First-principles data

We ran r²SCAN on Cr2FeN (space group Cmcm, No. 63) and found that its net spin moment is 0.00 Bohr magnetons per atom. When ZrNi3Ga2 (space group P6_3/mmc, No. 194) is calculated with r²SCAN, the occupation n_4p per Ga atom is 2.5 and the band center ε_4p − EF of occupied Ga states is -3.71 eV. When AgCu3F6 (space group C2/m, No. 12) is calculated with r²SCAN, the modulus of rigidity (G) is 13.8 GPa, the Young's modulus of elasticity is 38.8 GPa, the Poisson ratio is 0.41, the density is 5.49 g/cm³, the modulus of hydrostatic compression is 49.7 GPa and the universal elastic anisotropy index is 8.3. We ran r²SCAN on Zr4TaZn5 (space group P4/mmm, No. 123) and found that its ΔHf is -0.22 eV/atom.